Calculated properties

rev-vdW-DF2 predicts that PH on Ni/Si-terminated NiSi(111) (remark: this method missed its lab check) has a formation energy relative to PH3(g) and H2(g) of -1.00 eV.
DD-PBE0 predicts that the O-site F dopant in amorphous InGaZnO (In/Ga/Zn = 3/2/1) (at an O site with original bond lengths of 1.86 and 1.95 Å (Ga–O) and 2.15 Å (In–O), EF at the CBM, relative to ½F2 and ½O2) (remark: a learned potential made the glass; not checked against measurements; one site in one model; includes a lasting rearrangement of the glass) has an E_f (q = +1) of -0.71 eV.
r2SCAN+rVV10//rev-vdW-DF2 gives TiI adsorbed on Si-terminated C54-TiSi2(111) (remark: the same calculation in rev-vdW-DF2 missed its lab check) an E_f [reference phases: Ti(s), HI(g), H2(g)] of -2.57 eV.
HISS predicts that Cl_i in amorphous InGaZnO4 with a low mass density of 4.75 g/cm³ (mean over sites, Fermi level at the conduction band minimum, against ½Cl2) (remark: a learned potential made the glass; not checked against measurements) has an E_f (q = -1) of -2.28 eV.
RPBE//rev-vdW-DF2 gives MoO(OH) bound to the silicon-terminated (10-11) face of hexagonal-phase MoSi2 (remark: the same calculation in rev-vdW-DF2 missed its lab check) an E_f [reference phases: Mo(s), H2O(g), H2(g)] of -0.96 eV.
r2SCAN+rVV10//rev-vdW-DF2 gives Ru(Me-amd)2(CO) adsorbed on Ru(0001) (Me-amd: N,N'-dimethylacetamidinate) (remark: the same calculation in rev-vdW-DF2 missed its lab check) a formation energy (reference states: Ru(s), CH4(g), NH3(g), H2O(g), H2(g)) of 8.29 eV.
HISS predicts that interstitial H near the a-Al2O3/a-InGa3Zn2O8 interface (z = 5.7 Å into a-Al2O3 (z = 0 at interface 2), nearest bonded atoms 1 O at q = +1 and 2 Al at q = -1, εF = ε_VBM of a-InGa3Zn2O8, μ set by molecular H2) (remark: one site in one model; not checked against measurements) has an E_f (q = +1) of -3.80 eV and an E_f (q = 0) of 2.50 eV.
RPBE//rev-vdW-DF2 gives Ta(CH3)(NH)Cl2(ads) on nitrogen-terminated ε-TaN(10-11) (remark: the same calculation in rev-vdW-DF2 missed its lab check; some starts fell apart, so it may be short-lived) a formation energy (reference states: Ta(s), CH4(g), HCl(g), NH3(g), H2(g)) of -3.91 eV.
HISS gives interstitial H near the a-Al2O3/a-In3GaZn2O8 interface (5.3 Å from interface 1 in a-In3GaZn2O8, bonded to 1 O for q = +1 and to 1 In + 1 Zn for q = -1, EF at the VBM of a-In3GaZn2O8, relative to H2 molecules) (remark: one site in one model; not checked against measurements) an E_f (q = +1) of -4.12 eV and an E_f (q = -1) of 4.07 eV.
DD-PBE0 predicts that an interstitial N2 in amorphous InGaZnO_x (In:Ga:Zn = 1:3:2) (relative to N2 gas with EF at the conduction band minimum, for a void-adjacent site whose q = 0 configuration is molecular N2 with neither N metal-bound) (remark: a learned potential made the glass; not checked against measurements; without dispersion; one site in one model) has an E_f (q = 0) of 1.37 eV.
DFT-HSE06 gives vacant O site near the boundary between non-crystalline HfO2 and non-crystalline In3GaZn2O8 (3.9 Å from interface 2 on the amorphous In3GaZn2O8 side, bonded to 4 In atoms, EF at the valence-band top of amorphous In3GaZn2O8, relative to molecular O2) (remark: one site in one model; not checked against measurements) an E_f (q = +1) of 2.43 eV and an E_f (q = 0) of 3.66 eV.
DFT-r2SCAN gives a substitutional chlorine impurity (Cl_O) in an amorphous oxide of In and Zn in the atomic ratio 1:2 (site mean, EF set to the CBM, μ values = ½E(Cl2) and ½E(O2)) (remark: a learned potential made the glass; not checked against measurements; some of its traps are shallow in r2SCAN, and may ionise in a larger cell) an E_f (q = -1) of 2.91 eV.